Within DFT-HSE06, Br added to a Ga dangling bond backed by two As and one O, near the interface between Al₂O₃ and the cation-terminated (001) face of In₀.₅Ga₀.₅As (depth 0.4 Å in In₀.₅Ga₀.₅As from interface 1, upper cation-terminated In₀.₅Ga₀.₅As(001)/Al₂O₃ interface) (remark: one site in one model; shallow levels aren't counted; a lower structure may be missing) is found to have a stable charge state for E_F from E_V to E_C in In₀.₅Ga₀.₅As of 0.00 e.